First-principles data

Calculations on In2Al4AsPSb4 (space group Cm) with r2SCAN meta-GGA yield a unit cell dimension a of 22.57 Å, a cell length b of 4.313 Å, a lattice parameter c of 7.463 Å, a theoretical density of 4.506 g/cm^3, an average nearest-neighbor distance ⟨d_NN⟩ of 2.608 Å and a ∠(a, c) of the conventional cell of 109.3 °.
With r2SCAN meta-GGA, we obtain for V2NbSi (space group Ama2, no. 40) ((100) biaxial strain, ε = +1%) a unit cell dimension a of 4.842 Å, a cell length b of 6.876 Å, a lattice parameter c of 6.863 Å, a theoretical density of 6.479 g/cm^3, an average nearest-neighbor distance ⟨d_NN⟩ of 2.467 Å and a smallest first-neighbour distance of vanadium of 2.381 Å.